formula; system; theory; remark; Arrhenius parameter E_a for the rate constant from the adsorbed state at 250 °C [eV]; log10[k(250 °C)/s⁻¹] for the adsorbed precursor state reacting; decadic logarithm of the reverse reaction rate constant, k in s⁻¹, at 250 °C; log10 of the probability of reaction per gas-surface collision at 250 °C
AlN(0001), with NH2 on three in four of the top Al atoms and NH3 on the rest; reaction N-H* + Si(nPr)(OMe)3 → N-Si(nPr)(OMe)2* + MeOH (Si(nPr)(OMe)3 = trimethoxy(propyl)silane), 1.00 nm² cell, gas at 10 Pa; transition-state theory on HSE06-D3(BJ)//r²SCAN+rVV10; "r2SCAN+rVV10 missed its lab check on sticking probabilities; a higher saddle may lie on the way; an unconfirmed saddle; from a constrained structure, not a true saddle; the polar slab has an unscreened field"; 2.07; -11.0; 1.1; -22.5